cubic TaCoIrCu [F-43m] by DFT-r2SCAN (remark: elastically unstable) → elastic constant C11 247 GPa, elastic constant C12 227 GPa, elastic constant C44 121 GPa
ScNiIn2 [Cmcm] by DFT-r2SCAN → real part of the dielectric constant at a wavelength of 633 nm -0.12, ε″(633 nm) 18
cubic YScCoRu [F-43m] by DFT-r2SCAN → minimum Sc–Co interatomic distance 2.85 Å, minimum Y–Co interatomic distance 2.85 Å, minimum Y–Ru interatomic distance 2.85 Å
tetragonal HfAu [P4/nmm] by DFT-r2SCAN → modulus of rigidity (G) 66.9 GPa, Young modulus 175 GPa, Poisson's ratio 0.31, calculated density 16.2 g/cm^3, bulk modulus of elasticity 153 GPa, universal elastic anisotropy (AU) 0.83
RbTaMoO6 [Imma] by r²SCAN shifted to the HSE06 gap → refractive index na at 589 nm 2.40, refractive index along the b axis at 589 nm 2.34, refractive index for 589 nm light polarised parallel to the c-axis 2.37
triclinic Mg2SnVO6 [P1] by r²SCAN+U → modulus of rigidity (G) 96.6 GPa, Young modulus 246 GPa, Poisson's ratio 0.27, calculated density 4.97 g/cm^3, bulk modulus of elasticity 180 GPa, universal elastic anisotropy (AU) 0.06
trigonal Gd2SiI2 [P-3m1] by r²SCAN+rVV10 shifted to the HSE06 gap → calculated excess of the optical onset over the energy gap 0.29 eV, photon energy at which the direct absorption coefficient reaches 10 μm⁻¹ 0.77 eV, coefficient of direct absorption for 589 nm light 23 per μm, limiting efficiency of a 0.5-micrometre-thick solar cell based on the direct absorption spectrum 8.6 %
hexagonal Mg3CoRh2Sn3 [P-62m] by DFT-r2SCAN → average partial charge on magnesium by Bader partitioning 1.59 e, average partial charge on cobalt by Bader partitioning -0.81 e, average partial charge on rhodium by Bader partitioning -1.64 e, average partial charge on tin by Bader partitioning -0.23 e